First-principles data

[HSE06-D3(BJ)//r2SCAN+rVV10] fully dehydroxylated α-quartz SiO₂(0001) surface terminated by siloxane bridges, reaction BCl3 → BCl2* + Cl* (dissociative adsorption), 1.44 nm² supercell (remark: one edge is a state of the slab's back): calculated band gap of the thin slab before the reaction step (surface states included) = 7.71 eV, highest occupied orbital energy E_HOMO of the unreacted slab (vacuum level at zero) = -9.71 eV, slab ε_LUMO referenced to the vacuum level (before reaction) = -2.00 eV, calculated HOMO–LUMO gap of the thin slab at the TS (including surface states) = 6.50 eV
[optB88-vdW//r2SCAN+rVV10] clean TiN (100) facet, reaction MoF6 → MoF6* (between the inhibitors) at a full inhibitor layer of butylphosphonic acid (bound by BuPO3H2 → PC4H10O3* + ½ H2; 5.6 per nm²), less one molecule per cell,, 1.78 nm² supercell (remark: not checked against measurements; the adsorbed precursor is ionized, so this holds only at about one per cell; the top may be a constrained point on the way into the layer): activation energy Ea referenced to the adsorbed state = 0.34 eV
[HSE06 (partly with r2SCAN force constants) + T-matrix and Boltzmann transport] 4H-SiC (P63mc), In on Si's site, 4H polytype, hexagonal (h) Si site, charge -1, no free-carrier scattering, 1e20 defects/cm³ (remark: the same calculation in r2SCAN missed its lab check on dopants that give free carriers; the defect's scattering is probably a little low; from a small supercell, whose images affect the defect strongly): lattice thermal conductivity perpendicular to the c axis at 300 K = 182 W/mK, phonon thermal conductivity parallel to the c-axis at T = 300 K = 158 W/mK
[rev-vdW-DF2] reaction RuO(PhEt)* → Ru(PhEt)* + O* on Ru(10-15), PhEt: ethylbenzene (remark: the barrier may be too low, as DFT didn't follow the whole path): dTS(Ru-O), breaking bond = 2.32 Å, ν_imag of the transition state (magnitude, slab frozen) = 96 cm⁻¹, total net Bader charge of the adsorbed species in the TS geometry = -0.84 e, zero-point energy correction to the forward activation energy = 0.00 eV